With PBEsol, we obtain for Zn at the Σ9 (114)[1-10] symmetric tilt grain boundary in fcc Ir (one solute atom per 1.25 nm²) (remark: only its sign in r2SCAN was checked against measurements; the parted cell's thin grains changed as it relaxed) a Rice-Wang change in the work of separation per solute atom (negative if embrittling) (solute left where the cleavage finds it) of -0.66 eV.
With r2SCAN, we obtain for interstitial N at the coincidence interface of tetragonal MoSi2(110) with β-Si3N4(0001) (solute coverage 1 atom per 0.53 nm², 3:1 coincidence cell, 29.9° rotation, Si3N4 strained 3.1% and 2.8%) (remark: this method missed its lab check; an idealized interface, with no sites tried inside the Si3N4; the fracture surfaces are metastable) a Rice-Wang change in the work of separation per solute atom (negative if embrittling) (solute on the MoSi2 fracture surface) of 0.10 eV and a change in the work of separation per area (solute on the MoSi2 fracture surface) of 0.03 J/m².
Calculations on interstitial F at the coincidence interface of Si-terminated NiSi2(111) with Si-terminated 3C-SiC(111) (one solute atom per 1.13 nm², matched at 9:13 surface cells, rotated by 13.9°, SiC strained by 2.9% and 2.9%) with PBEsol (remark: the same calculation in r2SCAN missed its lab check; an idealized interface, with no sites tried inside the SiC; the conductor would break within itself first; includes a transfer of charge that parted faces wouldn't have) yield a Rice-Wang change in the work of separation per solute atom (negative if embrittling) (solute on the SiC fracture surface) of -3.07 eV.
With PBEsol, we obtain for Bi at the coincidence interface of Cu(111) with Ta-terminated rock-salt TaN(111) (one solute atom per 0.72 nm², matched at 13:9 surface cells, rotated by 13.9°, TaN strained by -2.3% and -2.3%) (remark: the same calculation in r2SCAN missed its lab check; an idealized interface, with no sites tried inside the TaN; the partner has distorted; the conductor would break within itself first) a Rice-Wang change in the work of separation per solute atom (negative if embrittling) (solute on the Cu fracture surface) of -2.20 eV.